With DFT-r2SCAN, we obtain for Mn3Sn2Se2 in R-3m a real part ε_1 of the complex permittivity for 633 nm light of 3.1 and an ε″(633 nm) of 15.
With DFT-r2SCAN, we obtain for LaPtZn2Si in #44 a n(La 5d) per atom summed over filled states of 2.5, an occupied La 5d band center relative to the Fermi level of -2.37 eV, a n(La 4f) per atom summed over filled states of 0.2, an occupied La 4f band center relative to the Fermi level of -1.93 eV, a n(Pt 5d) per atom summed over filled states of 9.1 and an occupied Pt 5d band center relative to the Fermi level of -3.42 eV.
Calculations on the Mössbauer hyperfine parameters of 155Gd in Gd3Co2Ge4 in #12 with DFT-r2SCAN yield a ⟨δ⟩ relative to the SmPd3 source of 0.50 mm/s.
With r2SCAN+rVV10, we obtain for Tl2MnNp2S6 in #12 an effective mass of electrons at an angle of 2° to the crystallographic a axis of 12 m_e, an electron effective mass along the b axis of 16 m_e and an electron effective mass in a direction tilted 2 degrees from the perpendicular to the ab plane of 47 m_e.
Calculations on yttrium oxyselenide (Y2O2Se) in #194 with r2SCAN shifted to the HSE06 gap yield an ordinary refractive index at 589 nm of 2.30 and a refractive index for 589 nm light polarised parallel to the c-axis of 2.34.
With DFT-r2SCAN, we obtain for Li3NdTm2Se6 in #12 a density-of-states mass of conduction electrons of 1.2 m_e, an effective conduction band density of states (300 K) of 3.2e+19 per cm³, a splitting between the lowest and second-lowest conduction bands of 0.43 eV, a m_h of 0.77 m_e, a m_dh* of 2.1 m_e and an effective density of states in the valence band at 300 K of 7.7e+19 per cm³.
With DFT-r2SCAN, we obtain for BaPt2B in #46 a width of the hyperbolic frequency range of 0.00 eV and an average interband ε₂ between 800 and 2500 nm of 22.
Calculations on Zr3RhIr2Zn3 in #189 with DFT-r2SCAN yield a mean atoms-in-molecules (AIM) charge on Zr of 1.65 e, a mean atoms-in-molecules (AIM) charge on Rh of -1.08 e, a mean atoms-in-molecules (AIM) charge on Ir of -1.86 e and a mean atoms-in-molecules (AIM) charge on Zn of -0.05 e.
With DFT-r2SCAN, we obtain for VWPt4 in P4/mmm a cell volume per atom of 15.0 A^3/atom.
With r2SCAN+U, we obtain for TlCeMgCl6 in P-31c a site-projected magnetic moment of Ce of 0.99 Bohr magnetons.
With DFT-r2SCAN, we obtain for the Mössbauer hyperfine parameters of 193Ir in IrAl5 in #140 an Ir isomer shift δ (vs. Ir metal) of 0.49 mm/s.
With DFT-r2SCAN, we obtain for Y3RhPt2In3 in P-62m a L* (CIELAB colour) of 73, an a* (CIELAB colour) of 2, a b* of -6 and a CIELAB chroma C* of 6.
Calculations on La8C3N in P63mc with DFT-r2SCAN yield a ρλ along the worst axis of 117 ×10⁻¹⁶ Ω m².
With DFT-r2SCAN, we obtain for La2MnIr3Si4 in #115 a La 5d partial density of states at the Fermi level per eV per La atom of 0.67, a La 4f partial density of states at the Fermi level per eV per La atom of 0.088, a Mn 3d partial density of states at the Fermi level per eV per Mn atom of 0.52, an Ir 5d partial density of states at the Fermi level per eV per Ir atom of 0.50 and a Si 3p partial density of states at the Fermi level per eV per Si atom of 0.39.
With r2SCAN+rVV10, we obtain for Rb2Cu2ZrTe4 in #21 an elastic modulus c44 of 15.0 GPa, an elastic modulus c55 of 20.3 GPa and an elastic modulus c66 of 15.3 GPa.
Calculations on Nb6MnAl in #200 with DFT-r2SCAN yield a formation energy per atom of -0.14 eV atom⁻¹.